DFT results

formula  symmetry  system  theory  density of states within about 0.4 eV of the Fermi level [states/eV per atom]
Ti$_2$V$_2$AlN$_3$  P6$_3$/mmc  -  DFT-HSE06  0.381
TiSi2-type TiGe$_2$  -  -  AM05  0.384
In$_5$Ga$_2$As$_2$Sb$_5$  Cm  Ge$_{In}$ center (site 3 of 5), 1 in every 15 substituted  rMS-RPBEl  0.110
A15 V3Pt  Pm-3n  Pb substituting for Pt, 1 in 8  rev-vdW-DF2  1.187